Calculated properties

According to DFT-r2SCAN, double perovskite OsScCa2O6 has a largest phonon frequency in the Brillouin zone of 789 cm-1, an arithmetic mean of the phonon frequencies of 345 cm-1, a Debye temperature from the mean phonon frequency of 662 K, a largest gap in the phonon spectrum of 89 cm-1, a phonon zero-point energy E_ZP of 64.2 meV/atom and a c_v at 298 K of 0.473 J g⁻¹ K⁻¹. At the r2SCAN+rVV10 level, Ga2S3 (space group Cm) (at 300 K) shows a phonon frequency at which cumulative κ_lat reaches 50% of the total of 48 cm-1 and a phonon frequency at which cumulative κ_lat reaches 90% of the total of 120 cm-1. According to DFT-PBEsol, VCo2Si (space group Fm-3m, #225) has an EPC constant λ for minority-spin electrons of 0.55 and a transport EPC parameter in the minority spin channel of 0.74. At the HSE06 + SOC level, n-type conduction in Pt2CuS4 (space group P2/m, #10) shows a peak τ-scaled power factor σS²/τ at 300 K under the constraint abs(S) ≥ 100 μV K⁻¹ of 11 ×10¹⁰ W/(m K² s).